Crystal	System	Functional	Remark	Result
amorphous indium gallium zinc oxide with an atomic ratio of In:Ga:Zn = 2:1:3	O atom (bonded to 1 Ga and 2 Zn; to 1 Ga and 3 Zn without the defect; 3.01 Å from the defect) at an O vacancy (charge +2; the missing O was bonded to 2 In, 1 Ga and 1 Zn; nearest metals In at 2.4 Å, In at 2.5 Å, Zn at 2.6 Å, Ga at 2.8 Å and Zn at 2.9 Å)	DFT (r2SCAN)	such values missed their lab check; a learned potential made the glass	quadrupole coupling C_Q of ¹⁷O 3.89 MHz; field-gradient asymmetry η 0.55
amorphous TiO$_{2}$ with 4.1 OH per 100 Å² of surface	reaction Ru(tmm)(CO)3 → Ru(tmm)(CO)2* + CO (Ru(tmm)(CO)3 = tricarbonyl(trimethylenemethane)ruthenium) at a full inhibitor layer of aniline (bound by aniline + OH* → C6H6N* + H2O; 2.7 per nm²), less one molecule per cell,, 1.46 nm² cell, gas at 10 Pa	transition-state theory on optB88-vdW//r2SCAN+rVV10	not checked against measurements; an unconfirmed saddle; one patch of a glass that a learned potential made; with estimated vibrations	log10 of the net rate per site in s⁻¹, ignoring competing reactions (150 °C) -8.2; log10 of the net rate per site in s⁻¹, ignoring competing reactions (250 °C) -6.8; log10 of the net rate per site in s⁻¹, ignoring competing reactions (350 °C) -5.8